Simulation summary

| crystal | symmetry | case | theory | calculated smallest direct gap [eV] |
|---|---|---|---|---|
| PbZrO3 | Pm-3m | at 20 GPa | HSEsol | 3.382 |
| Li4ZrO4 | Cmcm | - | PBE0@PBE | 7.134 |